{"formula": "orthorhombic SnPtTe", "sg": "No. 29", "case": "point defect V_Pt⁰, platinum chemical potential at its upper limit", "xc": "DFT-r2SCAN", "defect formation enthalpy ΔHf [eV]": 3.02}
{"formula": "hexagonal AlNb2TiB8", "sg": "No. 191", "xc": "DFT-r2SCAN", "magnetic moment [Bohr magnetons per atom]": 0.00}
{"formula": "orthorhombic Ag2BaTe2", "sg": "No. 62", "case": "(1 1 0)-oriented surface", "xc": "DFT-r2SCAN", "surface energy γ [J m⁻²]": 0.43}
{"formula": "hexagonal ZnSc6Te2", "sg": "No. 189", "xc": "r²SCAN+rVV10", "bulk modulus B0 [GPa]": 76}